low-cristobalite SiO2 (101) facet terminated by single silanols at 4.9/nm², C atom (in a molecule with no bond to the surface; bonded to H, 2 C and Ru; C-C 1.41 to 1.42 Å, C-Ru 2.22 Å; one of 6 alike) of intact adsorbed (benzene)(1,3-cyclohexadiene)ruthenium, adsorbate coverage of 0.61 per nm² by r2SCAN ΔSCF on r2SCAN+rVV10 geometries (remark: its lab check passed, but had no case like this) → binding energy E_b of the carbon 1s level with respect to the vacuum level of the surface without adsorbates (calibrated to one measured line) 290.39 eV